| Formula | Space group | System | Theory | Remark | Result |
|---|---|---|---|---|---|
| fcc Th(111)/cubic LaP(100) | - | - | r2SCAN+rVV10 | - | interface dipole potential 0.17 eV |
| Mg2Ir5GaSi2 | P4/mbm | - | DFT-r2SCAN | - | fraction of daylight transmitted by a 10-nm-thick film 29 % |
| FeRhIr6 | P4/mmm | - | r2SCAN + spin-orbit coupling | - | MAE density 0.22 MJ/m³; magnetic anisotropy ΔE 0.16 meV per magnetic atom |
| HfSnSi2O7 | C2 | Hf-on-Sn antisite, in the growth that favours it most | r2SCAN with HSE06 band edges | further charges may be stable | energy of defect formation with the Fermi level at the gap centre 2.08 eV |
| Mg2Cr3O8 | P-1 | - | r2SCAN + spin-orbit coupling | - | MAE density 0.41 MJ/m³; magnetic anisotropy ΔE 0.11 meV per magnetic atom; μ₀H_a 2.0 T; hardness parameter κ 1.38; theoretical maximum energy product 54 kJ/m³ |
| BiScS3 | P21/m | - | HSE06 + spin-orbit coupling | - | intrinsic electrical conductivity in the most conductive direction divided by the relaxation time at 600 K 1.6e-05 ×10¹⁸ per Ω m s; undoped electrical conductivity over relaxation time along the second principal axis at 600 K 1.2e-05 ×10¹⁸ per Ω m s; σ/τ (no doping, third principal direction, T = 600 K) 3e-06 ×10¹⁸ per Ω m s |
| SrCa2F7 | C2/m | - | r2SCAN shifted to the HSE06 gap | - | V-number 2.8 |
| Sc5FeZn4 | P4/mmm | - | DFT-r2SCAN | - | mean spins by Hirshfeld partitioning (Fe) 2.14 μB |
| ZrTiFe2 | P4/mmm | - | DFT-r2SCAN | - | width of the magnon spectrum 573 meV |
| rutile TiO2 | P42/mnm | Nb on Ti's site, in the growth that favours it most | r2SCAN with HSE06 band edges | further charges may be stable | formation energy at the VBM for charge state +1 -2.88 eV; formation energy at the VBM for charge state 0 0.36 eV |
| Ir2AuZn4 | Cmmm | - | DFT-r2SCAN | - | absolute value of the nuclear quadrupole coupling constant of gold 453 MHz; highest Au NQR frequency 227 MHz |
| CuAu-ordered Ga2SbAs | - | Sb self-interstitial | r2SCAN+rVV10 with HSE06 band edges | - | E(+1/0) - E_VBM 0.32 eV; E_CBM - E(+1/0) 0.34 eV; E(0/−1) - E_VBM 0.36 eV; E_CBM - E(0/−1) 0.30 eV |
| CrFeRuGa | Imm2 | 99Ru Mössbauer spectrum | DFT-r2SCAN | - | isomer shift (IS) at the Ru site relative to Ru metal -0.23 mm/s; e²qQ for Ru 0.28 mm/s; ruthenium electric field gradient (Vzz) 3.55 ×10²¹ V/m²; asymmetry parameter of the electric field gradient at Ru 0.32 |
| triclinic WO3 | P-1 | Sb on W's site, site 2i at 0.25 0.53 0.72, in the growth that favours it most | r2SCAN with HSE06 band edges | - | energy of defect formation with the Fermi level at the gap centre 1.49 eV |
| MgSb4Te7 | P-3m1 | electrons in the conduction band | r2SCAN + spin-orbit coupling | The undoped crystal's own electrons and holes change the coefficient by 10 μV/K or more up to 10¹⁸ per cm³ at 300 K, up to 10¹⁹ at 600 K and up to 10¹⁹ at 900 K, and the second set's often at heavier doping and lower temperature too. Those values hang on the gap, and on giving electrons and holes the same relaxation time. r2SCAN can close a real gap. HSE06 gives these bands a gap of 0.12 eV | S at carrier concentration 1e+20 cm⁻³ and T = 300 K -34 μV/K |
| KCrF6 | R-3 | - | GW (G0W0 from r2SCAN) | - | calculated min. direct gap 2.91 eV; calculated electronic band gap Eg with SOC included 2.88 eV |
| Sr2CoAsN | P4/mmm | - | r2SCAN + spin-orbit coupling | - | As orbital magnetic moment (spin quantization axis along a) 0.005 μ_B |
| a-La2Si2O7 | - | Cu at an interstitial site, mean over sites | DFT-HSE06 | this method missed its lab check; a learned potential made the glass | vertical trap level above the valence band edge for q = -1 → 0 2.28 eV; -1 → 0 charge transition level below the conduction band bottom, atoms fixed in the relaxed structure of charge state -1 3.56 eV |
| NaLa(CO3)2 | Pmc21 | at 300 K | DFT-r2SCAN | - | lattice contribution to the thermal conductivity along a within one grain of size 100 nm 1.8 W/m-K; κL ∥ b (within one 100 nm grain) 1.3 W/m-K; single-grain lattice thermal conductivity κl (c axis, 100 nm grain) 1.9 W/m-K |
| Cu2FeSn3S8 | R-3m | - | DFT-r2SCAN | - | ⟨q_Bader⟩(Cu) 0.60 e; ⟨q_Bader⟩(Fe) 1.18 e; ⟨q_Bader⟩(Sn) 1.64 e; ⟨q_Bader⟩(S) -0.91 e |
| SnO | Pmn21 | Sb on Sn's site, in the growth that favours it most | r2SCAN+rVV10 with HSE06 band edges | further charges may be stable | formation energy at the VBM for charge state +1 -0.17 eV |
| Ni3Sn4 on BAs(001) | - | - | DFT-r2SCAN | - | interfacial energy 0.74 J m⁻² |
| Cs2KBP2 | C2/m | at 300 K | r2SCAN+rVV10 | - | % of heat-carrying phonon scattering from 4ph processes 13; percentage of lattice thermal conductivity from wave-like tunnelling 23 |
| MgAu2F8 | P21/c | - | DFT-r2SCAN | - | gold electric field gradient (Vzz) -25.7 ×10²¹ V/m²; asymmetry parameter of the electric field gradient at Au 0.11 |